- La6As2P3S (space group C2/m): r²SCAN+rVV10 reflectivity (450 nm) 30 %, reflectivity (550 nm) 30 %, reflectivity (633 nm) 31 %, reflectivity (650 nm) 32 %
- triclinic RbNa2MnCl6 (space group P1, no. 1): DFT-HSE06 theoretical minimum direct energy gap 1.79 eV
- Mg5Bi2 (space group C2/c): r²SCAN+rVV10 average Bader charge of Mg 0.90 e, average Bader charge of Bi -2.25 e
- BiInIrO6 (space group P-31c): DFT-r2SCAN mean atomic volume 13.4 Å³/atom
- Eu5(BO3)3F (space group Pnma): DFT-r2SCAN hull distance 16 meV/atom, E_coh 6.23 eV per atom, mass per unit volume 6.45 g cm⁻³
- monoclinic Cu2AsPO7 (space group Cm, no. 8): DFT-r2SCAN hull distance 8 meV/atom, E_coh 4.54 eV per atom, mass per unit volume 4.49 g cm⁻³
- monoclinic ordered Sc3CSe0.5S1.5 (space group C2/m, no. 12): DFT-r2SCAN ε_2 at 0.5 eV excluding the intraband (Drude) term 13, ε_2 at 0.75 eV excluding the intraband (Drude) term 9.0, ε_2 at 1 eV excluding the intraband (Drude) term 11, ε_2 at 1.25 eV excluding the intraband (Drude) term 5.0, ε_2 at 1.5 eV excluding the intraband (Drude) term 3.1, ε_2 at 2 eV excluding the intraband (Drude) term 3.0
- rhombohedral La(HCO2)3 (space group R3m, no. 160): r²SCAN shifted to the HSE06 gap direct absorption onset at α = 1 μm⁻¹ 6.24 eV, theoretical energy difference ΔE (absorption onset minus band gap) 0.12 eV, direct absorption onset at α = 10 μm⁻¹ 6.98 eV, direct absorption coefficient at 589 nm 0.00 per μm, limiting efficiency of a 0.5-micrometre-thick solar cell based on the direct absorption spectrum 0.0 %